With LDA on r2SCAN+rVV10 geometries, we obtain for a substrate-free ZrO2 film with a thickness of 6 cation layers, cut parallel to the (001) plane of the polar Pca21 crystal (P ∥ c, 1×2 lateral cell, 2 OH⁻ on the positive end and 2 H⁺ on the negative end, 1 Zr replaced by Ta and 1 O replaced by N per 53 Å² cell, dopants in cation layer 1 counted from the negative face) (remark: not checked against measurements; sensitive to the arrangement of H) a change on doping in the vacuum-level step (polarization's positive face minus polarization's negative face) of -1.12 eV.
Calculations on an isolated GaN(0001) slab of 7 cation planes built from the P6_3mc wurtzite phase (2×2 cell, 3 pairs of OH⁻ (+ face) and H⁺ (− face), 1 Ga → Y per 35 Å² cell, dopants in the outermost cation plane at the − face) with LDA on r2SCAN+rVV10 geometries (remark: not checked against measurements; sensitive to the arrangement of H) yield a change on doping in the vacuum-level step (polarization's positive face minus polarization's negative face) of -0.34 eV.
With r2SCAN+rVV10, we obtain for a substrate-free Hf0.5Zr0.5O2 film with a thickness of 6 cation layers, cut parallel to the (111) plane of the polar Pca21 crystal (polar axis c, Hf and Zr in alternate planes, with 1 × (OH⁻ added on the positive face and H⁺ added on the negative face), doped with 2 Gd for Hf and 1 O vacancy per 45 Å² cell, dopants in the outermost cation layer at the polarization's negative face) (remark: not checked against measurements; includes a lasting rearrangement of the host; sensitive to the arrangement of H) a change on doping in the vacuum-level step (polarization's positive face minus polarization's negative face) of 0.77 eV.
Calculations on a free-standing (101) film of 6 cation layers cut from tetragonal (P42/nmc) ZrO2 (indexed on a 3.6 × 3.6 × 5.2 Å cell, with 2 H2O taken up on each face, doped with 2 Gd for Zr and 1 O vacancy per 45 Å² cell, dopants in the second cation layer) with PBEsol on r2SCAN+rVV10 geometries (remark: not checked against measurements; includes a lasting rearrangement of the host; sensitive to the arrangement of H) yield a change on doping in the vacuum-level step (face near the dopants minus far face) of -0.65 eV.
With r2SCAN on r2SCAN+rVV10 geometries, we obtain for an isolated AlN(0001) slab of 7 cation planes built from the P6_3mc wurtzite phase (2×2 cell of 33 Å², terminated by 3 OH⁻ (positive face) and 3 H⁺ (negative face), with 1 Al replaced by Lu in the surface cation layer at the positive face) (remark: not checked against measurements; includes a lasting rearrangement of the host; sensitive to the arrangement of H) a change on doping in the vacuum-level step (polarization's positive face minus polarization's negative face) of -0.24 eV.
Calculations on a substrate-free ZrO2 film with a thickness of 6 cation layers, cut parallel to the (001) plane of the polar Pca21 crystal (bulk polarization along c, 1×2 supercell (53 Å²) containing 2 Nd in place of Zr in the central layers and 1 O vacancy, with 2 OH⁻ bound to the positive termination and as many H⁺ to the negative) with PBEsol on r2SCAN+rVV10 geometries (remark: not checked against measurements; includes a rearrangement of a face; sensitive to the arrangement of H; its sign can depend on which middle layer the dopants took) yield a change on doping in the vacuum-level step (polarization's positive face minus polarization's negative face) of -1.35 eV.
With LDA on r2SCAN+rVV10 geometries, we obtain for a free-standing (001) film of 6 cation layers cut from polar orthorhombic (Pca21) ZrO2 (polar axis c, 1×2 cell, with 2 × (OH⁻ added on the positive face and H⁺ added on the negative face), doped with 1 Ba for Zr and 1 O vacancy per 53 Å² cell, dopants in the outermost cation layer at the polarization's positive face) (remark: not checked against measurements; includes a lasting rearrangement of the host; sensitive to the arrangement of H) a change on doping in the vacuum-level step (polarization's positive face minus polarization's negative face) of 0.25 eV.
With r2SCAN on r2SCAN+rVV10 geometries, we obtain for a substrate-free ZrO2 film with a thickness of 6 cation layers, cut parallel to the (111) plane of the polar Pca21 crystal (polar axis c, with 1 × (OH⁻ added on the positive face and H⁺ added on the negative face), doped with 1 Al for Zr and 1 interstitial H per 46 Å² cell, dopants in the outermost cation layer at the polarization's negative face) (remark: not checked against measurements; includes a lasting rearrangement of the host; sensitive to the arrangement of H) a change on doping in the vacuum-level step (polarization's positive face minus polarization's negative face) of -0.73 eV.